1. ordered SrSn0.5Si0.5 (space group Amm2): r²SCAN mean interband ε2 from 800 to 2500 nm 6.8